Calculated properties

amorphous SiO2 with 4.1 OH per nm², etch step (*O)3SiCl + Cl2(g) → (*O)2SiCl2 + *OCl (Cl2 breaking the Si-O back bond), at the Si that starts bonded to O at 1.61, O at 1.63, O at 1.64 and Cl at 2.01 Å, whose 1.64 Å bond breaks, 1.45 nm² cell; transition-state theory on RPBE//r2SCAN+rVV10 (remark: r2SCAN+rVV10 missed its lab check on barriers; a lower path may exist; one patch of a glass that a learned potential made; one site of one small amorphous model; the surface is metastable, as it has a lower form); base-10 logarithm of the reaction rate in s⁻¹ per unoccupied site, starting from the gaseous reactant at 1 Torr and 25 °C -45.3; base-10 logarithm of the reaction rate in s⁻¹ per unoccupied site, starting from the gaseous reactant at 1 Torr and 250 °C -24.8; base-10 logarithm of the reaction rate in s⁻¹ per unoccupied site, starting from the gaseous reactant at 1 Torr and 600 °C -13.7
low-density amorphous structure of InGaZnO4 at 5.53 grams per cubic centimetre, In atom (bonded to 5 O; to 6 O without the defect; 2.58 Å from the defect) at an O vacancy holding one H (charge -1; as H on metal; the missing O was bonded to 3 In and 1 Ga; nearest metals Ga at 1.9 Å, In at 2.6 Å, In at 2.7 Å, In at 3.1 Å and Ga at 3.2 Å); HSE06 on r2SCAN geometries (remark: such values missed their lab check, which had only other elements; a learned potential made the glass; metals trap two of the electrons, and in HSE06 such forms are almost never as stable as charge +1; includes a lasting rearrangement of the glass); indium-115 quadrupolar coupling C_Q 252 MHz